Computed values

Q: What does MS-B86bl give for a Hf(Sc) center in La3Sc2Ge3 (P63/mcm, #193) (1 out of 8)?
A: The N(E) within ~0.4 eV of EF is 1.013 states/eV per atom.

Q: What does optB88-vdW give for Sb substituting for Pb (next to 6 Te) in Pb7S2Te5 (P-1) (1 in 14) (remark: doubtful: it includes the strain energy of another functional's geometry)?
A: The substitution energy is 1.3 eV.

Task: estimate the DFT-HSE06 result for an Al(Sn) center in PbSnSSe (R-3m, #166) (1 out of 8).
Answer: calculated width of the largest electronic gap close to EF 0.417 eV and calculated HOMO-LUMO energy gap ΔEHL 0.000 eV

Task: estimate the PET-MAD-S 1.6 (machine-learned potential) result for the (11-20) face of KMg2Cd2As3 (R-3m, #166) (film 6.6 angstroms in thickness).
Answer: γ_surf 0.6 J/m^2

Q: What does HISS give for Na substituting for Cu (site 2 of 2) in Cu3AsSe4 (I-42m) (1 in 15)?
A: The N(E) within ~0.4 eV of EF is 0.005 states/eV per atom.

Task: estimate the DFT-PBEsol result for Ta2RuCo5 (Cmmm, #65).
Answer: bulk modulus B 278 GPa

Q: What does DFT-PBEsol give for LuPtSn (P-62m, #189)?
A: The volume is 20 Å^3/atom.

Task: estimate the DFT-r2SCAN result for the (0 0 1) face of PdAg2 (Pnma, #62) (film 9.1 angstroms in thickness).
Answer: avg. NN distance rNN 2.749 Å, extent of the slab's atomic coordinates along the surface normal 7.104 Å and shortest interatomic distance 2.705 Å